[binary-encounter-Bethe (BEB) theory on G0W0 levels//ωB97X-D3(BJ)] gaseous Nb(OMe)3, name: trimethoxoniobium (remark: not checked against measurements): peak value of the total electron ionisation cross-section Q_ion = 21.3 Å², peak position of the electron-impact ionization cross section = 75 eV